Calculated properties

With ωB97X-D3(BJ), we obtain for gaseous YCp2(SH)⁺ (doublet, cation of: bis(cyclopentadienyl)(sulfanyl)yttrium) a shortest center-to-ligand Y-C distance of 2.556 Å, a largest Y–C separation between centre and ligand of 2.640 Å, a r(Y-S) of 2.670 Å, a ∠Cp–Y–Cp of 138 degrees, a lowest value of ∠Cp_cent–Y–S of 92 degrees and a widest Cp-Y-S bond angle of 129 degrees.